Simulation summary

Task: estimate the DFT (r2SCAN) result for Rb<sub>2</sub>NpP<sub>2</sub>O<sub>8</sub> (P-3).
Answer: m<sub>h</sub>* (ab plane) 22 m0

Q: What does DFT (r2SCAN) give for AgCsP<sub>2</sub>O<sub>6</sub> (P2<sub>1</sub>/c)?
A: The effective hole mass 9° away from the [101] direction is 18 m0, the hole effective mass along [010] is 18 m0 and the effective hole mass m<sub>h</sub> parallel to [10−1] is 38 m0.

Task: estimate the r²SCAN+rVV10 result for ordered Mg<sub>0.5</sub>Hg<sub>0.5</sub>Se (C2/m).
Answer: hole effective mass along [010] 0.33 m0, effective hole mass 6° away from the [101] direction 0.86 m0 and effective hole mass m<sub>h</sub> parallel to [10−1] 13 m0

Q: What does r²SCAN+U give for Cu<sub>2</sub>Fe<sub>3</sub>VP<sub>6</sub>O<sub>24</sub> (P1)?
A: The effective hole mass along a direction 7 degrees from the crystallographic b axis is 5.8 m0 and the valence-band hole effective mass at an angle of 15° to the reciprocal axis a* is 17 m0.

Q: What does r²SCAN+rVV10 give for the lithium erbium thulium telluride Li<sub>4</sub>ErTm<sub>3</sub>Te<sub>8</sub> (R-3m)?
A: The m<sub>h</sub>* (ab plane) is 0.53 m0 and the effective mass of holes in the c direction is 0.63 m0.

Q: What does r²SCAN+U give for MnHoTeO<sub>6</sub> (C2/c)?
A: The hole eff. mass (4° from a) is 5.9 m0.

Q: What does r²SCAN+U+rVV10 give for the potassium copper molybdenum chloride KCu<sub>2</sub>MoCl<sub>8</sub> (P-1)?
A: The hole eff. mass (7° from c) is 3.8 m0, the hole eff. mass (7° from a) is 11 m0 and the effective hole mass at 8 degrees from the direction perpendicular to the a–c plane is 33 m0.

Task: estimate the DFT (r2SCAN) result for SrCa3S4 (P4/mmm).
Answer: m<sub>h</sub>* (ab plane) 0.84 m0 and effective mass of holes in the c direction 1.0 m0